DFT results

the gas-phase reaction WCl(OiPr)5 → WCl(OiPr)4 + OiPr by r²SCAN-D4//PBE0-D3(BJ) (remark: not checked against measurements) -> bond dissociation enthalpy at 298 K 333.7 kJ/mol
gas-phase reaction Cu(hfac)2(NH2Me) → Cu(hfac)2 + MeNH2, hfac: hexafluoroacetylacetonato by ωB97M-V//PBE0-D3(BJ) (remark: this method missed its lab check) -> bond dissociation enthalpy at 298 K 77.6 kJ/mol, Gibbs energy of reaction at 298 K and 1 bar 34 kJ/mol, Gibbs energy of reaction at 500 K and 1 bar 2 kJ/mol, Gibbs energy of reaction at 700 K and 1 bar -29 kJ/mol
gas-phase reaction Ge(CF3)4 → Ge(CF3)3 + CF3 by CCSD(T)//PBE0-D3(BJ) -> bond dissociation enthalpy at 298 K 310.0 kJ/mol
gas-phase reaction BrF3 → BrF2 + F by ωB97M(2)//PBE0-D3(BJ) (remark: not checked against measurements) -> bond dissociation enthalpy at 298 K 232.7 kJ/mol
the gas-phase reaction AuCl(CNMe) → AuCl + CNMe, CNMe: methyl isocyanide by CCSD(T)//PBE0-D3(BJ) -> bond dissociation enthalpy at 298 K 262.4 kJ/mol
gas-phase reaction WCl(OH)5 → WCl(OH)4 + OH by PBE0-D3(BJ) (remark: not checked against measurements) -> bond dissociation enthalpy at 298 K 302.4 kJ/mol, reaction entropy at 298 K and 1 bar 159 J/(mol K)
gas-phase reaction Sb(OH) → Sb + OH by ωB97M(2)//PBE0-D3(BJ) (remark: not checked against measurements) -> bond dissociation enthalpy at 298 K 301.0 kJ/mol
gas-phase reaction Zr(OMe)3(SH) → Zr(OMe)3 + SH by ωB97M-V//PBE0-D3(BJ) (remark: not checked against measurements) -> bond dissociation enthalpy at 298 K 381.0 kJ/mol, Gibbs energy of reaction at 298 K and 1 bar 335 kJ/mol, Gibbs energy of reaction at 500 K and 1 bar 302 kJ/mol, Gibbs energy of reaction at 700 K and 1 bar 268 kJ/mol
gas-phase reaction PCl4 → PCl3 + Cl by PBE0-D3(BJ) -> bond dissociation enthalpy at 298 K 111.0 kJ/mol, reaction entropy at 298 K and 1 bar 116 J/(mol K)
gas-phase reaction GeH2(py) → GeH2 + pyridine, py: pyridine by r²SCAN-D4//PBE0-D3(BJ) (remark: not checked against measurements) -> bond dissociation enthalpy at 298 K 117.3 kJ/mol
gas-phase reaction Hf(OMe)3(OtBu) → Hf(OMe)3 + OtBu by ωB97M-V//PBE0-D3(BJ) (remark: not checked against measurements) -> bond dissociation enthalpy at 298 K 496.0 kJ/mol, Gibbs energy of reaction at 298 K and 1 bar 433 kJ/mol, Gibbs energy of reaction at 500 K and 1 bar 385 kJ/mol, Gibbs energy of reaction at 700 K and 1 bar 338 kJ/mol
gas-phase reaction TaCl4(OH) → TaCl4 + OH by PBE0-D3(BJ) (remark: not checked against measurements) -> bond dissociation enthalpy at 298 K 410.6 kJ/mol, reaction entropy at 298 K and 1 bar 155 J/(mol K)
gas-phase reaction Sn(allyl)Me3 → SnMe3 + allyl by PBE0-D3(BJ) (remark: not checked against measurements) -> bond dissociation enthalpy at 298 K 217.5 kJ/mol, reaction entropy at 298 K and 1 bar 161 J/(mol K)
gas-phase reaction GeMe(OMe)3 → GeMe(OMe)2 + OMe by PBE0-D3(BJ) (remark: not checked against measurements) -> bond dissociation enthalpy at 298 K 361.9 kJ/mol, reaction entropy at 298 K and 1 bar 179 J/(mol K)
gas-phase reaction CoCp(CO)(NMe3) → CoCp(CO) + NMe3 by ωB97M(2)//PBE0-D3(BJ) (remark: this method missed its lab check; a ground state's spin is unsure) -> bond dissociation enthalpy at 298 K 63.8 kJ/mol
gas-phase reaction Sc(NiPr2)3 → Sc(NiPr2)2 + NiPr2 by r²SCAN-D4//PBE0-D3(BJ) (remark: not checked against measurements) -> bond dissociation enthalpy at 298 K 350.7 kJ/mol
gas-phase reaction GeH2Br2 → GeHBr2 + H by ωB97M-V//PBE0-D3(BJ) -> bond dissociation enthalpy at 298 K 326.7 kJ/mol, Gibbs energy of reaction at 298 K and 1 bar 290 kJ/mol, Gibbs energy of reaction at 500 K and 1 bar 264 kJ/mol, Gibbs energy of reaction at 700 K and 1 bar 237 kJ/mol
gas-phase reaction Sb(OiPr)3 → Sb(OiPr)2 + OiPr by r²SCAN-D4//PBE0-D3(BJ) (remark: not checked against measurements) -> bond dissociation enthalpy at 298 K 306.7 kJ/mol
the gas-phase reaction SiCl3(iPr-amd) → SiCl3 + iPr-amd, iPr-amd: N,N'-diisopropylacetamidinato by r²SCAN-D4//PBE0-D3(BJ) (remark: not checked against measurements) -> bond dissociation enthalpy at 298 K 378.0 kJ/mol
gas-phase reaction B(vinyl)3 → B(vinyl)2 + vinyl by ωB97M-V//PBE0-D3(BJ) (remark: not checked against measurements) -> bond dissociation enthalpy at 298 K 452.2 kJ/mol, Gibbs energy of reaction at 298 K and 1 bar 395 kJ/mol, Gibbs energy of reaction at 500 K and 1 bar 354 kJ/mol, Gibbs energy of reaction at 700 K and 1 bar 313 kJ/mol
gas-phase reaction GaMe2(nBu) → GaMe2 + nBu by PBE0-D3(BJ) (remark: not checked against measurements) -> bond dissociation enthalpy at 298 K 288.6 kJ/mol, reaction entropy at 298 K and 1 bar 195 J/(mol K)
gas-phase reaction VCl4 → VCl3 + Cl by r²SCAN-D4//PBE0-D3(BJ) -> bond dissociation enthalpy at 298 K 336.9 kJ/mol
gas-phase reaction FeF → Fe + F by PBE0-D3(BJ) (remark: a ground state's spin is unsure) -> bond dissociation enthalpy at 298 K 464.1 kJ/mol, reaction entropy at 298 K and 1 bar 98 J/(mol K)
gas-phase reaction TaBr4 → TaBr3 + Br by PBE0-D3(BJ) (remark: a ground state's spin is unsure) -> bond dissociation enthalpy at 298 K 368.9 kJ/mol, reaction entropy at 298 K and 1 bar 148 J/(mol K)